According to HSE06-D3(BJ)//r²SCAN+rVV10, the etch step (*Cl)(*O)(*OH)2AlCl2 → the surface without it + AlCl3(g) (AlCl3 leaving; once the site has reacted with 3 HCl) on bare a-Al₂O₃ (at the Al that starts bonded to O at 1.87, O at 1.94, O at 1.99, Cl at 2.25, Cl at 2.35 and Cl at 2.43 Å, whose 1.94 Å bond breaks, whose 1.87 Å bond breaks, whose 1.99 Å bond breaks, 1.11 nm² cell) (remark: one patch of a glass that a learned potential made) has a theoretical gap of the thin slab with its surface states (before the step) of 4.69 eV, a highest occupied level of the slab (before the step, relative to vacuum) of -8.31 eV, a lowest unoccupied level of the slab (before the step, relative to vacuum) of -3.62 eV, a theoretical gap of the thin slab with its surface states (after the step, with any gaseous product gone) of 5.29 eV, a highest occupied level of the slab (after the step, with any gaseous product gone, relative to vacuum) of -7.61 eV and a lowest unoccupied level of the slab (after the step, with any gaseous product gone, relative to vacuum) of -2.32 eV.
At the HSE06-D3(BJ)//r²SCAN+rVV10 level, the etch step *ZnF2 + HCl(g) → *ZnF2-Cl + H (on 1 F), where Cl is shared with Zn (HCl splitting its H-Cl bond) on fluorinated wurtzite ZnO(0001) with 5.6 bridging F per nm² (simulation box with 1.08 nm² in-plane area) (remark: the polar slab has an unscreened field) shows a theoretical gap of the thin slab with its surface states (before the step) of 2.91 eV, a highest occupied level of the slab (before the step, relative to vacuum) of -7.64 eV and a lowest unoccupied level of the slab (before the step, relative to vacuum) of -4.73 eV.
According to HSE06-D3(BJ)//r²SCAN+rVV10, the etch step (*N)2(*NH)Si(OH) + H2O(g) + H2O(g) → (*N)(*NH)Si(OH)2 + *NH + H2O(g) (H2O breaking the Si-N back bond (to *N), with a second H2O as the proton's relay) on amorphous Si₃N₄ surface terminated with 4.3 NH₂ and 4.3 NH per nm² (at the Si atom initially bonded to one O (1.64 Å) and three N (1.71, 1.79, 1.86 Å), 1.86 Å bond cleaved, 1.16 nm² surface cell) (remark: one patch of a glass that a learned potential made; one site of one small amorphous model; the surface is metastable, as it has a lower form) has a theoretical gap of the thin slab with its surface states (before the step) of 4.48 eV, a highest occupied level of the slab (before the step, relative to vacuum) of -5.36 eV and a lowest unoccupied level of the slab (before the step, relative to vacuum) of -0.88 eV.
According to HSE06-D3(BJ)//r²SCAN+rVV10, the reaction O-H* + SiMe3(NHSiMe3) + MeNH2 → O-SiMe3* + SiMe3(NH2) + MeNH2 (first ligand exchange) on (101) surface of α-cristobalite SiO₂ with 4.9 Q³ silanols per nm² (simulation box cross-sectional area: 1.63 nm2) has a theoretical gap of the thin slab with its surface states (before the step) of 7.75 eV, a highest occupied level of the slab (before the step, relative to vacuum) of -9.20 eV, a lowest unoccupied level of the slab (before the step, relative to vacuum) of -1.44 eV, a theoretical gap of the thin slab with its surface states (after the step, with any gaseous product gone) of 6.97 eV, a highest occupied level of the slab (after the step, with any gaseous product gone, relative to vacuum) of -8.05 eV and a lowest unoccupied level of the slab (after the step, with any gaseous product gone, relative to vacuum) of -1.08 eV.
According to HSE06-D3(BJ)//r²SCAN+rVV10, the etch step (*Si)GeF3 + HF(g) → *SiH + GeF4(g) (HF breaking the last Ge-Si back bond; once the site has reacted with 2 HF) on hydrogen-passivated Si₀.₅Ge₀.₅(100)-2×1 surface with a single H bonded to every dimer atom (Ge site with initial Ge-F bond lengths of 1.73, 1.75 and 1.75 Å and Ge-Si of 2.39 Å, cleavage of the 2.39 Å bond, 1.22 nm² surface cell) (remark: its k-points omit Γ, so the gap may be too wide; may include the relief of strain in an etched pit; one random arrangement of the alloy) has a theoretical gap of the thin slab with its surface states (after the step, with any gaseous product gone) of 2.23 eV, a highest occupied level of the slab (after the step, with any gaseous product gone, relative to vacuum) of -5.31 eV and a lowest unoccupied level of the slab (after the step, with any gaseous product gone, relative to vacuum) of -3.07 eV.
At the HSE06-D3(BJ)//r²SCAN+rVV10 level, the reaction Si-H* + SiH2(NEt2)2 → Si-NEt2* + SiH3(NEt2) (ligand's swap with surface hydrogen) on (2×1) dimer reconstruction of silicon (100) bearing one chemisorbed hydrogen atom on each dimer atom (simulation box cross-sectional area: 1.18 nm2) (remark: its k-points omit Γ, so the gap may be too wide) shows a theoretical gap of the thin slab with its surface states (before the step) of 2.12 eV, a highest occupied level of the slab (before the step, relative to vacuum) of -5.50 eV, a lowest unoccupied level of the slab (before the step, relative to vacuum) of -3.38 eV, a theoretical gap of the thin slab with its surface states (after the step, with any gaseous product gone) of 2.07 eV, a highest occupied level of the slab (after the step, with any gaseous product gone, relative to vacuum) of -5.14 eV and a lowest unoccupied level of the slab (after the step, with any gaseous product gone, relative to vacuum) of -3.07 eV.
At the r²SCAN+rVV10 level, the reaction O-H* + O-AlMe2* → (O)2AlMe* + CH4 (later ligand exchange; following O-H* + AlMe3 → O-AlMe2* + CH4; the grafted Al is bonded to two O and one OH of the surface) on hydroxylated HfO₂(001) of the monoclinic phase, with 7.6 bridging OH groups per nm² (simulation box cross-sectional area: 1.06 nm2) shows a theoretical gap of the thin slab with its surface states (before the step) of 3.80 eV and a theoretical gap of the thin slab with its surface states (at the transition state) of 4.36 eV.
According to HSE06-D3(BJ)//r²SCAN+rVV10, the etch step (*Ge)(*GeH)2GeH + HCl(g) → (*GeH)2GeHCl + *GeH (HCl breaking the Ge-Ge back bond) on Ge(110) surface with each topmost Ge atom bonded to one H atom (simulation box with 1.36 nm² in-plane area) (remark: its k-points omit Γ, so the gap may be too wide) has a theoretical gap of the thin slab with its surface states (before the step) of 2.47 eV, a highest occupied level of the slab (before the step, relative to vacuum) of -5.15 eV, a lowest unoccupied level of the slab (before the step, relative to vacuum) of -2.68 eV, a theoretical gap of the thin slab with its surface states (at the transition state) of 1.58 eV and a theoretical gap of the thin slab with its surface states (with the products adsorbed) of 2.48 eV.
According to HSE06-D3(BJ)//r²SCAN+rVV10, the reaction F* + H* → HF(g) (recombinative desorption) at two neighbouring top atoms (C-F and C-H) on otherwise H-covered 4H-SiC(000-1) (0.98 nm² cell) (remark: its k-points omit Γ, so the gap may be too wide) has a theoretical gap of the thin slab with its surface states (before the step) of 3.76 eV, a highest occupied level of the slab (before the step, relative to vacuum) of -4.99 eV, a lowest unoccupied level of the slab (before the step, relative to vacuum) of -1.22 eV, a theoretical gap of the thin slab with its surface states (after the step, with any gaseous product gone) of 1.88 eV, a highest occupied level of the slab (after the step, with any gaseous product gone, relative to vacuum) of -4.75 eV and a lowest unoccupied level of the slab (after the step, with any gaseous product gone, relative to vacuum) of -2.88 eV.
According to r²SCAN+rVV10, the etch step SOCl2(g) → Cl (on 1 Cu) + SOCl (on 3 Cu), with the surface's Cu-Cu and Cu-Cu formed, and Cu-Cu, Cu-Cu, Cu-Cu and Cu-Cu parted (SOCl2 breaking its S-Cl bond) on bare (111) surface of Cu₂O (simulation box with 1.24 nm² in-plane area) (remark: the surface is metastable, as it has a lower form) has a theoretical gap of the thin slab with its surface states (before the step) of 0.88 eV and a theoretical gap of the thin slab with its surface states (with the products adsorbed) of 0.23 eV.
According to HSE06-D3(BJ)//r²SCAN+rVV10, the etch step (*N)2(*NH)GaF → the surface without it + GaF(g) (GaF leaving; once the site has reacted with 1 HF) on bare (101̄0) surface of GaN (simulation box with 0.99 nm² in-plane area) (remark: it's only for a move to another site; the saddle may be that of another motion) has a theoretical gap of the thin slab with its surface states (at the transition state) of 2.52 eV.
At the HSE06-D3(BJ)//r²SCAN+rVV10 level, the etch step *Ga + *OH + HF(g) + H2O(g) → *Ga-F + H2O(g) + H2O(g) (HF turning OH into H2O, with H2O as the proton's relay) on hydroxylated β-Ga₂O₃(010) (5.8 nm⁻² terminal OH, 5.8 nm⁻² bridging OH) (simulation box with 1.37 nm² in-plane area) (remark: the saddle covers only a later part of the step) shows a theoretical gap of the thin slab with its surface states (at the transition state) of 4.65 eV.
At the HSE06-D3(BJ)//r²SCAN+rVV10 level, the etch step *GaCl + Cl2(g) → *GaCl-Cl + Cl (on 1 As), where Cl is shared with Ga (Cl2 splitting its Cl-Cl bond; once the site has reacted with 1 Cl2) on bare (110) surface of GaAs (simulation box with 1.35 nm² in-plane area) (remark: its k-points omit Γ, so the gap may be too wide) shows a theoretical gap of the thin slab with its surface states (before the step) of 2.06 eV, a highest occupied level of the slab (before the step, relative to vacuum) of -6.12 eV, a lowest unoccupied level of the slab (before the step, relative to vacuum) of -4.07 eV and a theoretical gap of the thin slab with its surface states (with the products adsorbed) of 1.99 eV.
According to HSE06-D3(BJ)//r²SCAN+rVV10, a neutral In atom on Si's site in H-covered Si(001)-2×1 (2.36 nm² cell) (remark: its electronic state is in doubt; its k-points omit Γ, so the gap may be too wide) has a theoretical gap of the thin slab with its surface states (with In in the fourth atomic layer (between the dimer rows)) of 0.27 eV, a highest occupied level of the slab (with In in the fourth atomic layer (between the dimer rows), relative to vacuum) of -5.18 eV, a lowest unoccupied level of the slab (with In in the fourth atomic layer (between the dimer rows), relative to vacuum) of -4.91 eV, a theoretical gap of the thin slab with its surface states (with In in the fourth atomic layer (under a dimer row)) of 0.30 eV, a highest occupied level of the slab (with In in the fourth atomic layer (under a dimer row), relative to vacuum) of -5.18 eV and a lowest unoccupied level of the slab (with In in the fourth atomic layer (under a dimer row), relative to vacuum) of -4.88 eV.
At the HSE06-D3(BJ)//r²SCAN+rVV10 level, the reaction O-H* + SiH2Cl2 → O-SiH2Cl* + HCl (first ligand exchange) on hydroxylated bixbyite In₂O₃(111) at a bridging-OH density of 3.4 nm⁻² (simulation box cross-sectional area: 1.78 nm2) (remark: other bonds change too) shows a theoretical gap of the thin slab with its surface states (after the step, with any gaseous product gone) of 2.72 eV, a highest occupied level of the slab (after the step, with any gaseous product gone, relative to vacuum) of -6.71 eV and a lowest unoccupied level of the slab (after the step, with any gaseous product gone, relative to vacuum) of -3.99 eV.
According to HSE06-D3(BJ)//r²SCAN+rVV10, the etch step F2(g) → 2 F (together on 1 S) (F2 breaking its F-F bond) on monolayer WS2 (simulation box with 1.39 nm² in-plane area) (remark: its k-points omit Γ, so the gap may be too wide) has a theoretical gap of the thin slab with its surface states (before the step) of 2.49 eV, a highest occupied level of the slab (before the step, relative to vacuum) of -6.18 eV, a lowest unoccupied level of the slab (before the step, relative to vacuum) of -3.69 eV and a theoretical gap of the thin slab with its surface states (with the products adsorbed) of 2.16 eV.